DFT results

Mo(110) with a terrace F coverage of 0.9 nm⁻², etch step *MoF3 + *F → MoF4(g) (the Mo is an adatom, and takes F from the terrace), A = 1.12 nm² per surface cell by r2SCAN+rVV10 (remark: not checked against measurements; the path was followed in a higher electronic state) → ΔE$_{r}$ for forming the adsorbed products, before they desorb 0.02 eV
the reaction CH4* → CH3* + H* on Ir(111) precovered with 7.8 CH3 per nm², 1.03 nm² cell by r2SCAN+rVV10//rev-vdW-DF2 (remark: not checked against measurements) → reaction energy at infinite separation of the adsorbed species 0.88 eV
surface dissociation step COOH* + * → CO$_{2}$* + H* on Al/Ir-terminated IrAl(110) by optB88-vdW//rev-vdW-DF2 (remark: not checked against measurements) → reaction energy at infinite separation of the adsorbed species 0.01 eV
scission of surface-bound CH$_{3}$OH into surface-bound CH$_{3}$ and OH on Rh(111) by optB88-vdW//rev-vdW-DF2 (remark: not checked against measurements) → reaction energy at infinite separation of the adsorbed species -0.08 eV
silicon-rich hydrogenated amorphous silicon nitride (SiN:H) with 13% H (modelled as Si52N56H16), reaction Si-Si + H2O → Si-OH + H-Si of one molecule with one Si-Si bond, lowest found in a search over such bonds by r2SCAN on r2SCAN+rVV10 geometries (remark: the same calculation in r2SCAN+rVV10 missed its lab check on reaction energies; the glass is a bond-switching model) → reaction energy relative to the gas-phase molecule and the pristine glass (negative = exothermic) -2.84 eV
reaction CH3CH2CH2CH3* → CH3CH2CH2CH2* + H* on Si-terminated ZrSi2(021) (axes c < a < b) by r2SCAN+rVV10//rev-vdW-DF2 (remark: not checked against measurements) → reaction energy at infinite separation of the adsorbed species -0.95 eV
a-SiO$_{2}$ with a surface OH coverage of 4.1 per nm², reaction O-[C4H12NSi]* + MoOF4 → O-MoOF3* + [C4H12NSi]F at a full inhibitor layer of bis(dimethylamino)dimethylsilane (bound by SiMe2(NMe2)2 + H* → SiC4H12N* + C2H7N; 2.1 per nm²), less one molecule per cell,, slab cell with a surface area of 1.45 nm² by rev-vdW-DF2//r2SCAN+rVV10 (remark: not checked against measurements; one patch of a glass that a learned potential made; the reference layer relaxed to a lower form; the slab has a lower form) → energy change of reaction from isolated reactants to adsorbed products -0.78 eV, overall energy change of reaction from isolated reactants to isolated products 0.02 eV
clean Pt(111), reaction [C6H6N]H* + HfCl4 → [C6H6N]HfCl3* + HCl at a full inhibitor layer of aniline (bound by aniline → aniline*; 1.8 per nm²), slab cell with a surface area of 1.67 nm² by optB88-vdW//r2SCAN+rVV10 (remark: not checked against measurements) → overall energy change of reaction from isolated reactants to isolated products 0.74 eV
Cp-to-CHCHCHCHCH conversion on Ni(111) (both species adsorbed) by rev-vdW-DF2 (remark: not checked against measurements) → reaction energy at infinite separation of the adsorbed species 0.52 eV
the reaction CCHCHC* → 2 CHC* on N/Ti-terminated TiN(100) by r2SCAN+rVV10//rev-vdW-DF2 (remark: not checked against measurements) → reaction energy at infinite separation of the adsorbed species 0.97 eV
NH$_{3}$(ads) → NH$_{2}$(ads) + H(ads) on Ru(0001) at an O precoverage of 11.8 nm⁻², lateral cell area: 1.02 nm² by optB88-vdW//rev-vdW-DF2 (remark: not checked against measurements) → reaction energy at infinite separation of the adsorbed species 1.43 eV
dissociation of adsorbed CH$_{3}$OH into adsorbed CH$_{3}$O and an adsorbed H atom on Ni-terminated δ-Ni$_{2}$Si(100) (axes b < a < c) by RPBE//rev-vdW-DF2 (remark: not checked against measurements) → reaction energy at infinite separation of the adsorbed species -0.08 eV
Cu$_{2}$O(100) with 5.6 bridging OH per 100 Å² (model for the native oxide on copper), reaction [C6H6N]* + Hf(NMe2)4 → NMe2* + [C6H6N]Hf(NMe2)3 (Hf(NMe2)4 = tetrakis(dimethylamido)hafnium) at a full inhibitor layer of aniline (bound by aniline + OH* → C6H6N* + H2O; 4.2 per nm²), less one molecule per cell,, slab cell with a surface area of 1.43 nm² by HSE06-D3(BJ)//r2SCAN+rVV10 (remark: not checked against measurements; in the adsorbed product the ligand only bridges to the surface) → energy change of reaction from isolated reactants to adsorbed products 1.84 eV
HCl* → Cl* + H* on Si-terminated TiSi$_{2}$(111) in the C54 structure by optB88-vdW//rev-vdW-DF2 (remark: not checked against measurements) → reaction energy at infinite separation of the adsorbed species -1.04 eV
CH$_{3}$CHCHC(ads) → CH$_{2}$CHCHC(ads) + H(ads) on Si-terminated CoSi$_{2}$(111) by optB88-vdW//rev-vdW-DF2 (remark: not checked against measurements) → reaction energy at infinite separation of the adsorbed species 0.37 eV
reaction H2* → 2 H* on Ni/Si-terminated NiSi(111) precovered with 10.4 Si per nm², lateral cell area: 1.16 nm² by rev-vdW-DF2 (remark: not checked against measurements) → reaction energy at infinite separation of the adsorbed species -1.28 eV